DFT-PBE run on Zr-Ni-In compound Zr2Ni2In (P4/mbm, tetragonal), (1 0 0) face, 7.2 Å thick layer finished: N(E) within ~0.2 eV of E_F = 1.025 states/eV per atom
DFT-PBE run on yttrium aluminum germanide (YAlGe) (Cmcm, orthorhombic), (1 0 0) face, 4.1 Å thick layer finished: N(E) within ~0.2 eV of E_F = 0.425 states/eV per atom
DFT-HSE06 run on ordered In0.75Al0.25As0.25P0.5Sb0.25 (Ima2, orthorhombic) (remark: doubtful: it includes the strain energy of another functional's geometry) finished: excess enthalpy over a mechanical mixture of Amm2 In3AlP3Sb and Amm2 In3AlAs3Sb = 2.053 meV atom⁻¹
DFT-PBEsol run on FeB-type hafnium monosilicide (1 0 0), 17.1 Å thick layer finished: surface energy = 2.71 J/m²